Simulation summary

Ru<sub>2</sub>Si/Si(111) contact
functional: r²SCAN with HSE06 band edges
remark: this method failed its lab check
electron barrier: 0.66 eV
hole barrier: 0.46 eV

Re(0001) coating on MgTiO<sub>3</sub>(0001) (ilmenite type)
functional: r²SCAN+rVV10 with HSE06 band edges
electron barrier: 1.11 eV

HfS<sub>2</sub> monolayer/Nb<sub>2</sub>CS<sub>2</sub> interface
functional: r²SCAN+rVV10 with HSE06 band edges
remark: this method failed a lab check: a barrier's change between two contacts, against spectra
electron barrier: 0.786 eV
hole barrier: 1.267 eV

HfH<sub>2</sub>/diamond(110) contact
functional: r²SCAN with HSE06 band edges
remark: this method failed its lab check
electron barrier: 4.39 eV
hole barrier: 0.91 eV

Pd<sub>2</sub>Si/4H-SiC(0001) contact
functional: r²SCAN with HSE06 band edges
remark: this method failed its lab check
electron barrier: 1.73 eV
hole barrier: 1.40 eV

ZrAl3 on AlN(0001)
functional: r²SCAN with HSE06 band edges
remark: this method failed its lab check
electron barrier: 2.72 eV
hole barrier: 2.89 eV

ScRh<sub>3</sub>/CdSe(0001) contact
functional: r²SCAN with HSE06 band edges
remark: this method failed its lab check
electron barrier: -0.40 eV
hole barrier: 1.81 eV

Cl as an interstitial at the interface of MoSi2(001) on Si(110), 1.59×10¹⁴ per cm²
functional: HSE
remark: another sort of site lies lower; a lone dopant may differ; an idealized interface; the same calculation in r2SCAN failed its lab check
electron barrier: 0.46 eV
hole barrier: 0.69 eV

LaSi2 on Ga2AsSb(001)
functional: r²SCAN with HSE06 band edges
remark: this method failed a lab check: a barrier's change between two contacts on one III–V crystal; this method failed a lab check: a barrier's change between two nitrides or other such compounds on Si or Ge
electron barrier: 0.00 eV
hole barrier: 0.42 eV

Mg/c-BN(001) contact
functional: r²SCAN with HSE06 band edges
remark: this method failed its lab check
electron barrier: 3.12 eV
hole barrier: 2.67 eV

CaSn3 on ZnO(0001)
functional: r²SCAN with HSE06 band edges
remark: this method failed its lab check
electron barrier: -0.15 eV
hole barrier: 2.65 eV

Pm-3m LaZn(110) on R3c BaB2O4(11-20)
functional: r²SCAN+rVV10 with HSE06 band edges
remark: this method failed a lab check: a barrier's change between two metals on one substrate
electron barrier: 1.16 eV
hole barrier: 5.57 eV

Er<sub>3</sub>Si<sub>5</sub>/AlGaSb<sub>2</sub>(001) contact
functional: r²SCAN with HSE06 band edges
remark: this method failed a lab check: a barrier's change between two contacts on one III–V crystal; this method failed a lab check: a barrier's change between two nitrides or other such compounds on Si or Ge; 4f levels left out
electron barrier: 0.37 eV
hole barrier: 0.48 eV

YGe(010)/AlGaAs<sub>2</sub>(100) [zincblende (110)]
functional: r²SCAN+rVV10 with HSE06 band edges
remark: this method failed a lab check: a barrier's change between two metals on one substrate
electron barrier: 1.13 eV
hole barrier: 0.62 eV

AlTi<sub>4</sub>N<sub>3</sub>(0001)/MgAl<sub>2</sub>Se<sub>4</sub>(0001)
functional: r²SCAN+rVV10 with HSE06 band edges
remark: this method failed a lab check: a barrier's change between two metals on one substrate
electron barrier: 0.18 eV
hole barrier: 1.78 eV

Fm-3m DyH2(111) on C2/c YNbO4(22-1)
functional: r²SCAN+rVV10 with HSE06 band edges
remark: this method failed a lab check: a barrier's change between two metals on one substrate; 4f levels left out
electron barrier: 0.52 eV
hole barrier: 4.67 eV

monolayer PtSe2 on HfTe2
functional: r²SCAN+rVV10 with HSE06 band edges
remark: this method failed a lab check: a barrier's change between two contacts, against spectra
electron barrier: 0.794 eV
hole barrier: 0.947 eV

Nb(110) coating on HfSiO<sub>4</sub>(100) (zircon type)
functional: r²SCAN+rVV10 with HSE06 band edges
electron barrier: 2.42 eV

monolayer ZrS2 on W(100)
functional: r²SCAN+rVV10 with HSE06 band edges
remark: the sheet didn't stay whole; this method failed a lab check: a barrier's change between two contacts, against spectra
electron barrier: 0.563 eV
hole barrier: 1.423 eV

TaSi<sub>2</sub>/Si(111) contact, with P segregated at the interface
functional: r²SCAN with HSE06 band edges
remark: this method failed its lab check
electron barrier: 0.43 eV
hole barrier: 0.69 eV

P-3m1 HfTe2(0001) on I4/mmm Sr2TiO4(110)
functional: r²SCAN+rVV10 with HSE06 band edges
remark: this method failed a lab check: a barrier's change between two metals on one substrate
electron barrier: 1.75 eV
hole barrier: 1.79 eV

Fm-3m Co(111) on Fm-3m Rb2Se(111)
functional: r²SCAN+rVV10 with HSE06 band edges
remark: this method failed a lab check: a barrier's change between two metals on one substrate
electron barrier: 2.17 eV
hole barrier: 0.46 eV

HoRh(111)/WS<sub>2</sub>(0001)
functional: r²SCAN+rVV10 with HSE06 band edges
remark: this method failed a lab check: a barrier's change between two metals on one substrate; 4f levels left out
electron barrier: 0.49 eV
hole barrier: 1.02 eV

P-3m1 Ni2In3(0001) on P63/mmc Na3As(0001)
functional: r²SCAN+rVV10 with HSE06 band edges
remark: this method failed a lab check: a barrier's change between two metals on one substrate
electron barrier: -0.40 eV
hole barrier: 1.11 eV

Ni(001) on PbO(001) (litharge structure)
functional: r²SCAN+rVV10 with HSE06 band edges
electron barrier: 0.74 eV
measured: Ni on PbO: Schottky barrier for electrons 0.96 eV (300 K, n-type, highest reported value)

P-3m1 TiSe2(0001) on P-31m PbSb2O6(11-20)
functional: r²SCAN+rVV10 with HSE06 band edges
remark: this method failed a lab check: a barrier's change between two metals on one substrate
electron barrier: 1.46 eV
hole barrier: 1.75 eV

Fm-3m Ir(110) on Pnnm InS(100)
functional: r²SCAN+rVV10 with HSE06 band edges
remark: this method failed a lab check: a barrier's change between two metals on one substrate
electron barrier: 0.34 eV
hole barrier: 1.55 eV

Al(111)/RbLuS<sub>2</sub>(10-14)
functional: r²SCAN+rVV10 with HSE06 band edges
remark: this method failed a lab check: a barrier's change between two metals on one substrate
electron barrier: 0.91 eV
hole barrier: 2.33 eV

Cr<sub>2</sub>AlC(0001)/Si<sub>3</sub>Ge(110) [diamond structure (100)]
functional: r²SCAN+rVV10 with HSE06 band edges
remark: this method failed a lab check: a barrier's change between two metals on one substrate
electron barrier: 0.43 eV
hole barrier: 0.40 eV

Mo<sub>2</sub>C(101)/tetragonal ZrO<sub>2</sub>(101)
functional: r²SCAN+rVV10 with HSE06 band edges
remark: this method failed a lab check: a barrier's change between two metals on one substrate
electron barrier: 1.91 eV
hole barrier: 3.78 eV

NiSi on diamond(111)
functional: r²SCAN with HSE06 band edges
remark: this method failed its lab check
electron barrier: 4.66 eV
hole barrier: 0.64 eV

CuAl on InGaP2(110)
functional: r²SCAN with HSE06 band edges
remark: this method failed its lab check
electron barrier: 0.82 eV
hole barrier: 0.91 eV